compound & symmetry & system & theory & remark & result \\
\hline
Cl$_{2}$FFeK & P4/mmm, tetragonal & $\mathrm{O_{F}}$ defect, sublattice concentration 1/6 & GGA-PBEsol & doubtful & total spin moment per cell 0.000 Bohr magnetons; largest atomic spin magnetic moment 3.303 Bohr magnetons \\
(100) Cl$_{4}$Cs$_{2}$I$_{2}$Pd surface & I4/mmm, tetragonal & 4.0 Å thick film & GGA-PBEsol & - & ionization potential (IP) 6.09 eV \\
Ag$_{3}$Sn & I4/mmm, tetragonal & $\mathrm{Zn_{Ag}}$ defect (site 1 of 2), sublattice concentration 1/24 & TM & doubtful: it includes the strain energy of another functional's geometry & substitutional energy 0.30 eV \\
(11$\bar{2}$0) CHf$_{2}$Sb surface & R$\bar{3}$m, rhombohedral & 6.8 Å thick film & HSE06 & - & vacuum work function 3.95 eV \\
Ba$_{5}$Bi$_{2}$O$_{2}$ & C2/m, monoclinic & $\mathrm{Sn_{Bi}}$ defect, sublattice concentration 1/8 & HSE06 & - & theoretical largest E$_{g}$ near the Fermi energy 0.762 eV; theoretical occupied-unoccupied gap 0.762 eV; total spin moment per cell 1 Bohr magnetons; largest atomic spin magnetic moment 0.363 Bohr magnetons \\
N$_{3}$Sc$_{4}$Zn & P6$_{3}$/mmc, hexagonal & $\mathrm{Y_{Sc}}$ defect (6-fold site), 12.5% Y substitution & HSE06 & - & electronic density of states near the Fermi level (within about 0.4 eV) 0.286 states/eV per atom \\
CaF$_{6}$Sn & Fm$\bar{3}$m, cubic & $\mathrm{Si_{Sn}}$ defect, sublattice concentration 1/4 & r²SCAN & - & substitutional energy -3.29 eV \\
(110) Ga$_{2}$GeSe surface & I$\bar{4}$2d, tetragonal & 8.1 Å thick film & GGA-PBEsol & - & surface energy σ 0.60 J/m² \\